First-principles data

crystal	symmetry	system	method	result
CSi7	P3m1	under uniaxial strain of -0.8% in the [11-20] direction	PW91	DOS(E_F) 0.087 states/eV per atom
CoHfNiSi2	I-4m2	-	PBEsol	DOS(E_F) 0.716 states/eV per atom; spin polarization near the Fermi level 10.03 %; largest atomic spin magnetic moment 0.293 μB